First-principles data

1. Nb3V2Mn7 in P4/mmm, (102) surface: r²SCAN surface energy 2.17 J/m²
2. CdGa6GeAs8(3 3 1) surface in F-43m: r²SCAN surface energy 0.74 J/m²
3. V8WGe (vanadium tungsten germanide) in I41/a, (1 3 2) surface plane: r²SCAN surface energy 2.60 J/m²
4. Zn2AuInO4 (zinc gold indium oxide) in R3m, (01-15) surface plane: r²SCAN (remark: may be polar) surface energy 1.17 J/m²
5. In5BiSb3As in R3m, (01-12) surface: r2SCAN+rVV10 surface energy 0.54 J/m²
6. Sr3V2O8 in R-3m, (01-15) surface: r²SCAN surface energy 0.75 J/m²
7. Ti5Si (titanium silicide) in R32, (01-12) surface plane: r²SCAN surface energy 2.17 J/m²
8. ZrFe2Ge2 (zirconium iron germanide) in I4/mmm, (0 0 1) surface plane: r²SCAN surface energy 1.50 J/m²
9. Mo2CrB2 in P4/mbm, (100) surface, no spin: PBEsol surface energy 3.84 J/m²
10. InSn3Sb (indium tin antimonide) in Imma, (1 0 5) surface plane: r2SCAN+rVV10 surface energy 0.59 J/m²
11. Fe3Pt4Cu intermetallic in P4/mmm, (0 0 1) surface plane: r²SCAN surface energy 2.11 J/m²
12. In2SnTe (indium tin telluride) in R3m, (11-26) surface plane: r2SCAN+rVV10 surface energy 0.44 J/m²
13. Fr4MnCl6 (francium manganese chloride) in I4/mmm, (0 0 1) surface plane, different cut, spin-unpolarized: r2SCAN+U+rVV10 surface energy 0.16 J/m²
14. ordered Mn2Co4SiAs0.5P0.5(1 0 1) surface in P4/mmm: r²SCAN surface energy 2.05 J/m²
15. CaMgMnN2 (calcium magnesium manganese nitride) in P3m1, (01-12) surface plane: r²SCAN (remark: may be polar) surface energy 1.19 J/m²
16. Mn4PdPt3 intermetallic in I4/mmm, (1 1 0) surface plane: r2SCAN+rVV10 surface energy 2.33 J/m²